- Bi7IrSb24S48 in P1: r2SCAN+D4 volume per atom 25.0 Å3/atom
- scheelite calcium wolframate: HSE06 theoretical min. direct gap 5.71 eV, theoretical E$_{gap}$ with SO coupling 5.67 eV
- BaNb$_{7}$O$_{9}$ in P4/mmm, point defect F$_\text{i}$: PBEsol binding energy E$_{b}$ of one inserted F atom 1.44 eV, V(host + one F atom) − V(host) 3.1 Å^3, change in total magnetization of the cell upon insertion of one F atom 0.00 Bohr magnetons
- Sc2CdO in R-3m, (11-20) surface: r2SCAN workfunction 3.20 eV
- Mn$_{3}$Ru in Cmcm, (110) surface plane: r2SCAN workfunction 4.24 eV
- Hf$_{4}$SiC$_{2}$ in Cmcm: r2SCAN E$_{form}$ -0.90 eV per atom
- Sr$_{11}$PbV$_{24}$O$_{72}$ in Pm: r2SCAN net spin moment 0.00 μB per atom
- RbYTe$_{2}$ in P6$_{3}$/mmc: DD-r2SCANH with spin-orbit coupling DD-r²SCANH E$_{g}$(min. direct) − E$_{g}$(fundamental) 0.91 eV
- Y$_{3}$Pd$_{2}$In$_{3}$ in P$\bar{6}$2m: r2SCAN E$_{form}$ -0.82 eV per atom
- MgHf$_{2}$Pt$_{2}$ in P4/mbm, (201) surface plane: r2SCAN specific surface energy 1.61 J/m2
- CsLaZnTe$_{3}$ in Cmcm: r2SCAN E$_{form}$ -1.38 eV per atom
- alpha-quartz beryllium difluoride in P3$_{1}$21: HSE06 theoretical energy band gap 10.91 eV
- Sc2NiIr5B2 in P4/mbm: r2SCAN bulk modulus B$_{0}$ 253 GPa
- Sr5Sb2O2 in Ima2, N on O's site: the study of a defect (r2SCAN+rVV10, along one configuration coordinate) defect Huang-Rhys factor S 16.1, RT width of the acceptor PL band 0.36 eV
- ZnBeGe2N4 in Pmn21: HSE06 N$_{v}$*K* (electrons, HSE06) 1, minimum eigenvalue of the electron effective mass tensor at the HSE06 level 0.25 m_0, HSE06 electron effective mass along the heaviest direction 0.32 m_0, HSE06 minimum direct CB1–CB2 splitting near the CBM 1.55 eV, assured Fermi surface complexity factor for electrons from HSE06 1, assured DOS mass m$_{d}$* for electrons from HSE06 0.28 m_0
- orthorhombic potassium calcium trichloride: r2SCAN+rVV10 net spin moment 0.00 μB per atom
- Li2Te2O5 in P21/c: HSE06 theoretical energy band gap 4.50 eV
- double perovskite Ba$_{2}$NiMoO$_{6}$, (111) surface plane, on: anion: r2SCAN energy of adsorption E$_{ad}$ of H bound to an anion -0.60 eV
- Hf4BN2 in C2/m: r2SCAN E$_{form}$ -1.33 eV per atom
- PbB$_{2}$Se$_{4}$ in I422: r2SCAN theoretical min. direct gap 2.28 eV
- orthorhombic perovskite sodium metaantimonate: r2SCAN E$_{form}$ -1.74 eV per atom
- Y$_{16}$Hf$_{8}$N$_{23}$F in Immm, spin-restricted: r2SCAN volume per atom 13.5 Å3/atom
- Ho$_{5}$V$_{2}$O$_{12}$ in C2/m: r2SCAN+rVV10 (remark: 4f moments left out; the magnetic order is undecided) net spin moment 0.05 μB per atom
- Sr6Y2Al4O15 in C2: r2SCAN hole polaron level above the VBM 2.40 eV, self-trapped hole (STH) binding energy 1.044 eV